Simulation summary

Calculations on a surface W atom (bonded to 10 W, and to Cl of the adsorbate; level with the adsorbate-free surface's top heavy atom; one of 8 alike) beside reacted SnCl4 (split into Sn (on W) and 4 × Cl (on W)) on bare W(110) (coverage 0.88 per nm²) with r2SCAN on r2SCAN+rVV10 geometries (remark: other products may be lower) yield a ground-state QTAIM charge of W of 0.23 e, a Bader charge of W with the core hole (hole charge included) of -0.34 e and a max–min spread in initial-state W 4f7/2 chemical shifts among like atoms of 0.15 eV.